DFT results

r²SCAN + spin-orbit coupling + Boltzmann transport with a constant mean free path gives rocksalt YSb in Fm3̄m (r²SCAN geometry) (remark: not checked against measurements; without dispersion, so weakly bound layers or chains may lie too far apart) a transverse orbital magnetoresistance ratio averaged over three axes for field times mean free path of 100 T nm of 1.5 %, a transverse orbital magnetoresistance ratio averaged over three axes for field times mean free path of 1000 T nm of 87 %, a longitudinal orbital magnetoresistance Δρ/ρ at Bℓ = 100 T nm, averaged over three axes of 0.061 % and a longitudinal orbital magnetoresistance Δρ/ρ at Bℓ = 1000 T nm, averaged over three axes of 1.3 %.
r²SCAN + spin-orbit coupling + Boltzmann transport with a constant mean free path gives cubic PdSb₂ in Pa3̄ (r²SCAN geometry) (remark: not checked against measurements) a transverse orbital magnetoresistance ratio averaged over three axes for field times mean free path of 100 T nm of 3.6 %, a transverse orbital magnetoresistance ratio averaged over three axes for field times mean free path of 1000 T nm of 120 %, a longitudinal orbital magnetoresistance Δρ/ρ at Bℓ = 100 T nm, averaged over three axes of 0.65 % and a longitudinal orbital magnetoresistance Δρ/ρ at Bℓ = 1000 T nm, averaged over three axes of 7.7 %.
PBEsol + Boltzmann transport with a constant mean free path gives tetragonal Hf₃Si₂ in P4/mbm (r²SCAN geometry) (remark: not checked against measurements) a transverse orbital magnetoresistance ratio averaged over three axes for field times mean free path of 100 T nm of 0.95 %, a transverse orbital magnetoresistance ratio averaged over three axes for field times mean free path of 1000 T nm of 32 %, a longitudinal orbital magnetoresistance Δρ/ρ at Bℓ = 100 T nm, averaged over three axes of 0.40 % and a longitudinal orbital magnetoresistance Δρ/ρ at Bℓ = 1000 T nm, averaged over three axes of 8.8 %.
LAK + Boltzmann transport with a constant mean free path predicts that NaCl-type ScSe (r²SCAN geometry) (remark: not checked against measurements; the lattice has imaginary phonons at 295 K in one or more functionals) has a transverse orbital magnetoresistance ratio averaged over three axes for field times mean free path of 100 T nm of 0.68 %, a transverse orbital magnetoresistance ratio averaged over three axes for field times mean free path of 1000 T nm of 12 %, a longitudinal orbital magnetoresistance Δρ/ρ at Bℓ = 100 T nm, averaged over three axes of 0.43 % and a longitudinal orbital magnetoresistance Δρ/ρ at Bℓ = 1000 T nm, averaged over three axes of 3.4 %.
r²SCAN + spin-orbit coupling + Boltzmann transport with a constant mean free path gives YB2C2 in P4/mbm (r2SCAN structure) (remark: not checked against measurements) a transverse orbital magnetoresistance ratio averaged over three axes for field times mean free path of 100 T nm of 2.1 %, a transverse orbital magnetoresistance ratio averaged over three axes for field times mean free path of 1000 T nm of 39 %, a longitudinal orbital magnetoresistance Δρ/ρ at Bℓ = 100 T nm, averaged over three axes of 0.20 % and a longitudinal orbital magnetoresistance Δρ/ρ at Bℓ = 1000 T nm, averaged over three axes of 5.0 %.
r²SCAN + Boltzmann transport with a constant mean free path gives tetragonal YCu₄Al₈ in I4/mmm (r²SCAN geometry) (remark: not checked against measurements) a transverse orbital magnetoresistance ratio averaged over three axes for field times mean free path of 100 T nm of 3.4 %, a transverse orbital magnetoresistance ratio averaged over three axes for field times mean free path of 1000 T nm of 83 %, a longitudinal orbital magnetoresistance Δρ/ρ at Bℓ = 100 T nm, averaged over three axes of 1.6 % and a longitudinal orbital magnetoresistance Δρ/ρ at Bℓ = 1000 T nm, averaged over three axes of 23 %.
LAK + Boltzmann transport with a constant mean free path predicts that body-centered cubic Ba (r²SCAN geometry) (remark: not checked against measurements; the structure isn't fully relaxed) has a transverse orbital magnetoresistance ratio averaged over three axes for field times mean free path of 100 T nm of 0.50 %, a transverse orbital magnetoresistance ratio averaged over three axes for field times mean free path of 1000 T nm of 28 %, a longitudinal orbital magnetoresistance Δρ/ρ at Bℓ = 100 T nm, averaged over three axes of 0.33 % and a longitudinal orbital magnetoresistance Δρ/ρ at Bℓ = 1000 T nm, averaged over three axes of 16 %.
r²SCAN + Boltzmann transport with a constant mean free path predicts that orthorhombic ScNiSi₃ in Cmmm (DFT-r2SCAN optimised structure, c_0 < a_0 < b_0) (remark: not checked against measurements) has a transverse orbital magnetoresistance ratio averaged over three axes for field times mean free path of 100 T nm of 2.5 %, a transverse orbital magnetoresistance ratio averaged over three axes for field times mean free path of 1000 T nm of 57 %, a longitudinal orbital magnetoresistance Δρ/ρ at Bℓ = 100 T nm, averaged over three axes of 0.90 % and a longitudinal orbital magnetoresistance Δρ/ρ at Bℓ = 1000 T nm, averaged over three axes of 17 %.
PBEsol + Boltzmann transport with a constant mean free path gives YPt2Si in Pnma (r2SCAN structure, axes c < b < a) (remark: not checked against measurements) a transverse orbital magnetoresistance ratio averaged over three axes for field times mean free path of 100 T nm of 1.6 %, a transverse orbital magnetoresistance ratio averaged over three axes for field times mean free path of 1000 T nm of 49 %, a longitudinal orbital magnetoresistance Δρ/ρ at Bℓ = 100 T nm, averaged over three axes of 0.98 % and a longitudinal orbital magnetoresistance Δρ/ρ at Bℓ = 1000 T nm, averaged over three axes of 26 %.
r²SCAN + spin-orbit coupling + Boltzmann transport with a constant mean free path predicts that hexagonal Zr₅Sn₄ in P6₃/mcm (r²SCAN geometry) (remark: not checked against measurements) has a transverse orbital magnetoresistance ratio averaged over three axes for field times mean free path of 100 T nm of 5.1 %, a transverse orbital magnetoresistance ratio averaged over three axes for field times mean free path of 1000 T nm of 94 %, a longitudinal orbital magnetoresistance Δρ/ρ at Bℓ = 100 T nm, averaged over three axes of 1.8 % and a longitudinal orbital magnetoresistance Δρ/ρ at Bℓ = 1000 T nm, averaged over three axes of 24 %.
LAK + Boltzmann transport with a constant mean free path gives orthorhombic Ba₂Pd in Pnma (r²SCAN meta-GGA geometry, axes labelled c, a, b from longest to shortest) (remark: not checked against measurements) a transverse orbital magnetoresistance ratio averaged over three axes for field times mean free path of 100 T nm of 2.9 %, a transverse orbital magnetoresistance ratio averaged over three axes for field times mean free path of 1000 T nm of 64 %, a longitudinal orbital magnetoresistance Δρ/ρ at Bℓ = 100 T nm, averaged over three axes of 1.3 % and a longitudinal orbital magnetoresistance Δρ/ρ at Bℓ = 1000 T nm, averaged over three axes of 26 %.
PBEsol + Boltzmann transport with a constant mean free path predicts that tetragonal V₅Si₃ in I4/mcm (r²SCAN geometry) (remark: not checked against measurements) has a transverse orbital magnetoresistance ratio averaged over three axes for field times mean free path of 100 T nm of 4.6 %, a transverse orbital magnetoresistance ratio averaged over three axes for field times mean free path of 1000 T nm of 83 %, a longitudinal orbital magnetoresistance Δρ/ρ at Bℓ = 100 T nm, averaged over three axes of 1.9 % and a longitudinal orbital magnetoresistance Δρ/ρ at Bℓ = 1000 T nm, averaged over three axes of 25 %.